Calculated properties

the reaction SiH3N(CH3)2* → N(CH3)2* + SiH3* on Si-terminated CoSi2(111) precovered with 3.6 CO per nm², 1.12 nm² cell | rev-vdW-DF2 (remark: this method missed its lab check on clean surfaces' barriers; a lower path may have been missed) | activation energy from the adsorbed reactant: 0.70 eV
HfO2 (hafnium oxide), hafnium recoil atom, monoclinic baddeleyite, a < b < c, β = 99°, bonded to 7 O, 192-atom supercell at 0 K, recoil along [-1 0.71 -0.52], 22° from pointing at a bonded neighbour, impact parameter 0.8 Å to the O atom 4.9 Å ahead | r2SCAN molecular dynamics | maximum displacement of the primary knock-on atom after a recoil of 11.9 eV: 1.28 angstrom | maximum displacement of the primary knock-on atom after a recoil of 17.2 eV: 1.68 angstrom | maximum displacement of the primary knock-on atom after a recoil of 20.6 eV: 1.96 angstrom | maximum displacement of the primary knock-on atom after a recoil of 24.8 eV: 2.24 angstrom | maximum displacement of the primary knock-on atom after a recoil of 29.7 eV: 2.54 angstrom | maximum displacement of the primary knock-on atom after a recoil of 32.6 eV: 2.70 angstrom
SiO2 on Si0.75Ge0.25(001) strained to the silicon lattice, Si dangling bond (backed by two Si and one Ge, a model of the Pb1 centre) near the interface, 1.0 Å into the Si0.75Ge0.25 from interface 1, total charge 0, reaction: Si-F + H2O → Si-OH + HF | r2SCAN (remark: one path at one site in one model; not checked against measurements) | energy of the initial state with respect to a lone neutral passivated site and a free H2O molecule: -0.20 eV | EFS relative to isolated neutral passivated site + H2O(g): 0.19 eV
OCHCHCO on the (100) surface of rhodium | rev-vdW-DF2 | nearest surface Rh distance from adsorbate O: 2.06 angstrom | nearest surface Rh distance from adsorbate C: 2.00 angstrom | longest intra-adsorbate O-C bond length: 1.34 angstrom | longest C–C bond in the adsorbed species: 1.45 angstrom | longest intra-adsorbate C-H bond length: 1.10 angstrom
Si(100)-(2×1), with one H on each dimer atom, band of the Si-H stretch of SiH bonded to three Si (4 modes per cell) at the reacting site after the step Si-H* + Ru(EtCp)(dmpd) → Si-Ru(EtCp)* + Hdmpd (dmpd = 2,4-dimethylpentadienyl), 1.2 nm² cell | r2SCAN+rVV10 (remark: not checked against measurements; the product may have lower forms) | IR intensity per cell with the field normal to the surface: 44 km/mol
SiH3CH3* dissociation into SiH2CH3* and H* on the Si-terminated (112) surface of tetragonal WSi2 with 12.9 preadsorbed O atoms per nm², in-plane cell area 1.24 nm² | RPBE//rev-vdW-DF2 (remark: the surface itself rearranges; may include a further rebuilding of the surface) | activation energy from the adsorbed reactant: 1.43 eV | Ea of the reverse step, with the products adsorbed apart as the reference: 1.35 eV | ETS − E(gas-phase reactant): 1.47 eV
a Si vacancy near the interface of SiO2 on relaxed Si0.25Ge0.75(001), 0.2 Å into the amorphous SiO2 from interface 1, at a site bonded to 2 O + 2 Si | HSE06 (remark: one site in one model; the defect moves or rebonds away from this site) | net spin moment, q = -2: 0.00 μB | shortest O–Si separation across the vacancy, charge state -2: 1.61 angstrom
amorphous In-Ga-Zn-O (In:Ga:Zn = 1:3:2), O atom (bonded to 2 In and 2 Zn; 3.78 Å from the defect) at interstitial H (charge +1; as a hydroxyl; nearest metals Zn at 2.5 Å, Zn at 2.5 Å, In at 2.6 Å, In at 2.7 Å and In at 2.8 Å) | r2SCAN (remark: such values missed their lab check; a learned potential made the glass) | ¹⁷O C_Q: 3.57 MHz | EFG asymmetry parameter η: 0.54